{"compound": "Aurivillius-phase strontium bismuth tantalate (5 1 1) surface", "space_group": "Cmc2₁", "method": "DFT (r2SCAN)", "surface formation energy [J m⁻²]": 1.13}
{"compound": "CdBeTe₂ (1 1 0) surface", "space_group": "I4̄2d", "method": "r²SCAN+rVV10", "surface formation energy [J m⁻²]": 0.45}